DFT results

tantalum pentoxide (No. 25) (+3.6% equibiaxial strain in (001), other strain components zero) was studied in PW91, where its mean electron mass equals 0.56 m_e. BaCu2O2 (No. 141) (biaxially strained by -4.5% in the (100) plane) was studied in DFT (PBE), where its hole mass (harmonic mean over directions) equals 0.809 m_e and its energy relative to the unstrained cell equals 35.38 meV/atom.